First-principles data

Calculations on Cu_5/θ-TaN(0001):NH (1 ML, on the next N sites) (unreacted with the surface) with r2SCAN+rVV10 (remark: this method missed its lab check; rests on an intact structure that is metastable against reacting with the surface; the program warned about an electronic state; the slab's magnetism may be an artefact; an idealized termination; the flat form isn't level) yield a ΔE(upright or heaped − flat-lying) of -0.49 eV.

With HSE06+D3(BJ)//r2SCAN+rVV10, we obtain for a 4-atom Mg cluster on Si(111), with one CH3 on each top Si atom (unreacted with the surface) (remark: the same calculation in r2SCAN+rVV10 missed its lab check) a ΔE(upright or heaped − flat-lying) of -0.30 eV.

With r2SCAN+rVV10, we obtain for a 5-atom Fe cluster on bare rutile TiO2(110) (unreacted with the surface) (remark: this method missed its lab check; depends on the slab's thickness) a ΔE(upright or heaped − flat-lying) of -0.53 eV.

Calculations on Mn_4 on O-terminated TiN(111), O filling every site of the next N layer (unreacted with the surface) with r2SCAN+rVV10 (remark: this method missed its lab check; an idealized termination) yield a ΔE(upright or heaped − flat-lying) of 0.54 eV.